Formula	Symmetry	System	Functional	Remark	Result
ZrO2:In (Pca2₁, 6.25% cation-site substitution, 1.56% of O sites vacant for charge balance)	-	clamped to the polar phase's (001) plane at 0% biaxial strain, in its own lowest orientation, one quasi-random Zr30In2O63 cell	HSE06 on r2SCAN+rVV10 geometries	not checked against measurements	highest occupied electronic level measured from that of the polar Pca2_1 film, with energies lined up at the anions 0.00 eV; conduction band minimum relative to that of the polar Pca21 film (aligned at the anions) 0.00 eV
rhombohedral perovskite lanthanum aluminate	-	Zn-on-Al substitution (Zn_Al), in its lowest form at each charge	HSE06	rough, as the host's stress is far from linear; not checked against measurements	rate of change with pressure of E_T − E_V for the (0/-1) level 4 meV/GPa; pressure coefficient of the energy separation from the (0/-1) level up to the CBM -13 meV/GPa
gas-phase conversion of InF3 to In(CH3S)F2 via protonolysis by CH3SH with release of HF	-	-	PBE0-D3(BJ)//ωB97X-D3(BJ)	-	enthalpy change of the reaction at 298 K -53.3 kJ mol⁻¹
uncovered (111) face of platinum	-	Mo atom (in Cl3MoO; bonded to O and 3 Cl, and to Pt of the surface) of the adsorbed product of the step MoOCl4 → MoOCl3* + Cl*, coverage 0.94 per nm²	r2SCAN ΔSCF on r2SCAN+rVV10 geometries	its lab check passed, but had no case like this; the program warned about the relaxation's electronic state; its calibration, in a metal, may not carry over; the product may have lower forms; about the mean of a spin-split line; less sure for a transition metal in a compound	Mo 3d5/2 core-level binding energy relative to E_F (calibrated against one experimental peak) 229.37 eV
MgO	Fm-3m	Li on Mg's site next to a vacancy of O, charge 0, spin 1/2, about C4v symmetry, nucleus: Li with 5 O at 1.98 to 2.16 Å, part of the defect, 4.46 Å from the atom with the most spin	DD-PBE0 on HSE06 geometries	-	a_iso(⁷Li) 6.50 MHz; dipolar HFCC A_dip of ⁷Li (A∥ = A_iso + 2A_dip) 1.81 MHz; ⁷Li quadrupole coupling constant (QCC) -0.05 MHz; N↑ − N↓ in the atom's Voronoi cell 0.081 electrons
Ti60Si15O25 (amorphous)	-	melt-quenched	r2SCAN on PBEsol geometries	a learned potential made the glass	total DOS per atom at the Fermi energy 0.63 states/(eV atom)
monoclinic zirconia	No. 14	Nb-on-Zr substitution paired with an Y-on-Zr substitution (Nb_Zr–Y_Zr), charge -1, spin 1/2, about C1 symmetry, nucleus: Zr with 7 O at 2.05 to 2.28 Å, 3.42 Å from the atom with the most spin	HSE06	hardly checked against measurements for such a metal; the isotropic part lacks core polarization	b(⁹¹Zr) (axial hf coupling, A∥ = a + 2b) -0.52 MHz
Mg-substituted AlAs (F-43m, Al-site dopant fraction 6.25%, dopant concentration 1.4×10²¹ cm⁻³)	-	periodic array of neutral dopants, at the undoped r2SCAN lattice, no spin-orbit coupling	HSE06 on r2SCAN geometries	not checked against measurements	penetration of the Fermi level into the valence band 0.201 eV; height of the conduction-band minimum (CBM) above the Fermi energy 2.244 eV
CuAu-I ordered In0.5Ga0.5As	-	Ag-on-Ga substitution (Ag_Ga), net spin 0 μB at charge 0 and 1 μB at charge -1	r2SCAN	the spin is unsure; from an extrapolated curve; such barriers missed their lab check, and real ones can be far lower	classical hole capture barrier at charge -1 from the configuration coordinate diagram 0.02 eV
c-BN	-	vacancy-mediated Zn diffusion on the B sublattice, path: the lowest for long-range travel, charge -4	PBEsol	the pair may not be bound; not checked against measurements	lowest principal value of the migration dipole tensor, P_saddle − ⟨P_ground⟩ with the ground state averaged over its orientations (positive when it dilates the lattice) -8.3 eV; second-largest eigenvalue of the migration dipole tensor P_sad − ⟨P_gs⟩, ground state averaged over its orientations, positive sign for dilation -2.5 eV; ΔP_max, largest principal elastic dipole of the transition state after subtracting the orientation-averaged ground-state dipole (positive for dilatation of the crystal) 14.4 eV
a-InGaZnO (In:Ga:Zn = 4:1:1)	-	O atom (bonded to 2 In and 1 Ga; 3.18 Å from the defect) at interstitial H (charge -1; as H on metal; nearest metals In at 1.8 Å, In at 3.1 Å, In at 3.4 Å, In at 3.5 Å and In at 3.5 Å)	LAK on r2SCAN geometries	such values missed their lab check; a learned potential made the glass; usually not the lowest form at this charge; the sign means little, as η is near 1	C_Q(¹⁷O) -2.26 MHz
amorphous ternary oxide containing indium and gallium in a mole ratio of 2 to 1	-	In atom (bonded to 5 O at 2.05 to 2.21 Å), defect-free, quenched sample 7	r2SCAN	such values missed their lab check, which had only other elements; a learned potential made the glass	¹¹⁵In NMR quadrupolar coupling parameter C_Q 181 MHz; η (EFG) 0.73
gallium nitride (GaN)	-	Fe-on-Ga substitution paired with an In-on-Ga substitution (Fe_Ga–In_Ga), net spin 5 μB at charge 0 and 4 μB at charge -1, in a metastable form at charge -1	DD-r2SCAN	-	generalised configuration coordinate offset ΔQ between the 0 and -1 charge states 0.96 amu^½ Å; largest single-atom relaxation between charge states 0 and -1 0.09 Å
O interstitial in amorphous In-Ga-Zn-O (In:Ga:Zn = 2:1:2)	-	charge -2, as an oxide ion, with O bonded to Zn at 1.95 Å, Zn at 1.98 Å, Ga at 2.03 Å, In at 2.29 Å	r2SCAN	a learned potential made the glass	harmonic frequency of the defect's highest localized mode with the host clamped 564 cm⁻¹
trimolybdenum silicide (Mo3Si)	No. 223	vacancy-mediated migration of Co, on Mo's site, paired with a vacancy of Mo	r2SCAN	-	q_Bader(Co) at the transition state -0.38 e; magnetic moment of Co at the transition state 1.16 μB; transition-state relaxation volume -7.4 Å^3; minimum Co-Si distance at the transition state 2.42 Å; minimum Co-Mo distance at the transition state 2.42 Å
sixth transition state in the aqueous cleavage of the Si-N bond of Si(CH3)(NH2)2-NHSiH3 (a cluster model of SiCN) by two HF	-	3 further explicit waters, etchant at 1 mol/L, its parts already together, associative path; at this point: Si-N breaks	ωB97M-V/SMD//B3LYP-D4	-	Wiberg bond index (WBI) for the Si-N bond to the departing group 0.17; IAO charge on the central Si atom 1.77 e; partial charge on the leaving nitrogen from intrinsic atomic orbital analysis -0.97 e
diffusion of S along the Σ11 (113)[1-10] symmetric tilt GB in fcc Ir	-	-	RPBE	the same calculation in r2SCAN missed its lab check	relative stability of substitutional S (energy above the lowest-energy S state there) 0.00 eV; substitutional sulfur–iridium vacancy pair energy relative to the most stable sulfur state there 0.54 eV; energy of interstitial or interstitialcy S above the most favourable S configuration there 1.30 eV
V_O with NH added, near the amorphous Al2O3/amorphous InGaZnO4 interface	-	0.2 Å into the amorphous InGaZnO4 from interface 1	r2SCAN	one site in one model; a metastable level in HSE06; the glass itself may hold the carrier; the passivant doesn't stay bonded at the defect; includes a wider rearrangement of the stack; an unsure charge correction; the same calculation in HSE06 missed its lab check	+5/+4 trap level above the valence band edge of amorphous InGaZnO4 1.03 eV
a-InGaZnO (In:Ga:Zn = 1:3:2)	-	O atom (neighbours Zn at 1.83 Å (which has 4 O), Ga at 1.83 Å (4 O), Zn at 1.92 Å (4 O); 2.37 Å from the defect) at an O vacancy with one H 2.6 Å away (charge -1; as H on metal; the missing O was bonded to 1 Ga and 3 Zn; the metals nearest to the vacant site are Ga at 1.5 Å, Zn at 1.7 Å, Zn at 1.8 Å, Zn at 3.0 Å and Ga at 3.3 Å)	LAK on r2SCAN geometries	such values missed their lab check; a learned potential made the glass; metals trap two of the electrons, and in HSE06 such forms are almost never as stable as charge +1	C_Q(¹⁷O) 5.32 MHz; η (EFG) 0.53
uncovered (110) face of molybdenum	-	band of the antisymmetric C-H stretch of CH2 bonded to C and S (mixed with the antisymmetric C-H stretch of CH3 bonded to C; one mode per cell) at the reacting site after the step EtSH → SEt* + H* (EtSH dissociates at a bond to H), 1.1 nm² cell	PBEsol	not checked against measurements; the product may have lower forms	infrared intensity per cell for polarization perpendicular to the surface 0.1 km/mol
bixbyite In2O3	Ia-3	Te on O's site, net spin 1 μB at charge +1 and 0 μB at charge 0	HISS	one charge is never the lowest (negative U); the host also self-traps holes; such values missed their lab check	vertical emission energy for recombination of a valence band hole with the defect in charge state 0 1.28 eV
ZrCl4 adsorbed on bare C(100)-(2×1), symmetric-dimer reconstruction	-	coverage 0.99 per nm², intact	r2SCAN+rVV10	partly dissociated, with a bond stretched by over 18%	shortest Zr_ads–C_surf bond distance 2.23 Å; shortest Cl_ads–C_surf bond distance 1.82 Å; largest adsorption-induced change in Zr-Cl bond length 0.443 Å
reaction of H2O2 with In(OH)F(H2O)–OIn(OH)2(H2O) (model compound for In2O3) in water that cleaves the In–O linkage but not the reagent's O–O bond	-	3 further explicit waters, etchant at 1 mol/L, a path on which the metal first binds the new group	ωB97M-V/SMD//B3LYP-D4	this method missed its lab check; the metal has fewer neighbors than in many solids, so may react far more easily than its film; the metal may hold too few waters; ωB97M-V's barriers on metals are below measured ones; forms with a further bridge, which can be much lower, were left out	largest free energy barrier at 25 °C measured from the reactants or any preceding on- or off-pathway minimum 48.4 kJ mol⁻¹; per-bond log10 TST rate (rate in s⁻¹) for 1 M etchant at T = 25 °C 4.3
α-cristobalite SiO2(101) surface with 4.9 single silanol groups per nm²	-	band of the O-H stretch of hydrogen-bonded OH bonded to Si (one mode per cell) at the reacting site after the step O-HfBr3* + H2S → O-HfBr2(SH)* + HBr (earlier: HfBr4 binds at O-H and loses Br as HBr), 1.6 nm² cell	r2SCAN+rVV10	not checked against measurements; the product may have lower forms	infrared intensity per cell for polarization perpendicular to the surface 220 km/mol